First-principles data

r2SCAN run on PdPtNi2GeSi (space group P4mm) finished: unit-cell parameter a = 3.577 angstrom, cell length c = 6.120 angstrom, theoretical density = 11.02 g/cm³, mean distance to the closest neighbouring atom = 2.345 angstrom, average distance from Pt to its 13 nearest neighbors = 2.781 angstrom, average distance from Pd to its 13 nearest neighbors = 2.833 angstrom
HSE06 run on Cs2Ti2O5 (space group C2/m) (remark: doubtful: it includes the strain energy of another functional's geometry) finished: ΔHf = -2.76 eV per atom
MACE-MPA-0 (machine-learned potential) run on Ti₄N₃ (space group No. 65), -0.75% uniaxial strain along [010] (remark: without LO-TO splitting) finished: highest-frequency Γ mode without LO–TO splitting = 601 cm-1
PBEsol run on TlGa₂AlAs₄ (space group No. 121) finished: volume = 24.4 Å³/atom